Within r²SCAN on r²SCAN+rVV10 geometries, reacted hexafluorobutadiene (split into C4F5 (on Si) and F (on Si)) on (2×1)-reconstructed Si(100) surface with each dimer atom capped by one F (coverage = 0.85/nm2) (remark: other products may be lower) is found to have a vacuum level with the adsorbate relative to that of the adsorbate-free surface of -0.37 eV.

Within RPBE at r²SCAN's lattice, Mg on Sc's site next to N on O's site in cubic Sc2O3 (Ia-3) (charge +1, C1 symmetry, local vibrational mode: the only one, mainly a stretch of O-N) (remark: its lab check passed, but had no case like this) is found to have a harmonic frequency of 969 cm^-1.

Within r²SCAN on HSE06 geometries, C on Si's site next to Zr on Si's site in α-quartz SiO2 (P3221) (charge +1, spin 1/2, about C1 symmetry, nucleus: Si with 4 O at 1.61 to 1.62 Å, 3.91 Å from the atom with the most spin) is found to have a Voronoi spin population of the atom of 0.000 electrons.

Within r²SCAN+rVV10, a C atom (in C2H5; bonded to 2 H and C, and to Zn of the surface) of reacted GaEt3 (split into C4H10Ga (on O) and C2H5 (on Zn)) on hydroxylated wurtzite ZnO(0001) surface with 5.6 OH per nm² in bridge sites (coverage = 0.92/nm2) (remark: the slab has an unscreened polarization field; other products may be lower) is found to have a minimum bond distance r_min(C–H) of 1.09 Å, a length of the longest carbon–hydrogen bond of 1.10 Å, a d(C–C) of 1.53 Å, a length of the C-Zn bond to the substrate of 2.00 Å and a vertical distance above the highest heavy atom of the adsorbate-free surface of 0.8 Å.

Within PBEsol + harmonic transition-state theory on rescaled r²SCAN geometries and vibrations, S interstitial migration in RhAl (rhodium aluminide) (Pm-3m, No. 221) (remark: not checked against measurements; the small cell strains the interstitial, raising its energy; the small cell strains the saddle, raising its energy; most of the impurity would be trapped at vacancies, so a measured diffusivity would be lower) is found to have a base-10 logarithm of the diffusivity D (m²/s) at 100 °C of -15.2, a base-10 logarithm of the diffusivity D (m²/s) at 400 °C of -11.5, a base-10 logarithm of the diffusivity D (m²/s) at 800 °C of -9.8, an activation energy for diffusion from the Arrhenius slope at 400 °C of 0.61 eV and a log10 of the diffusion pre-exponential factor D0 (m²/s) at 400 °C of -6.9.

Within DD-r²SCAN, S substituting for O (S_O) in HfZrO4 (hafnium zirconate) (Pc, No. 7) (O position, neighbour shell 2 Hf + 2 Zr averaging 2.19 Å, spin moment 1 μB at q = +5, 0 μB at q = +4, metastable at q = +4) (remark: it has rearranged away from the named sites; one charge is never the lowest (negative U); an unsure charge correction; a lower structure may be missing; such values missed their lab check) is found to have an Eem for electron capture at q = +5 (vertical, if radiative) of 2.57 eV.

Mo substituting for Sn (Mo_Sn) in rutile tin(IV) oxide (charge +1, spin 1/2, about D2h symmetry, nucleus: Mo with 6 O at 1.94 to 1.99 Å, part of the defect and with the most spin) was studied in r²SCAN on HSE06 geometries (remark: transition-metal guests' couplings missed their lab check; the orbital term is left out, and may be large), where its ⁹⁵Mo Fermi contact coupling equals 53.0 MHz and its anisotropic ⁹⁵Mo hyperfine constant b (A∥ = a + 2b) equals 30.8 MHz.

Within PBEsol on HSE06 geometries, Au on C's site in C (Fd-3m) (charge +1, spin 1, about C3v symmetry, nucleus: C with 4 C at 1.52 to 1.55 Å, 3.94 Å from the atom with the most spin, mean of 6 alike) is found to have a carbon-13 contact hyperfine coupling of 15.4 MHz, a dipolar part of the ¹³C hyperfine interaction, (A∥ − A_iso)/2 of 2.19 MHz and a Voronoi spin population of the atom of 0.034 electrons.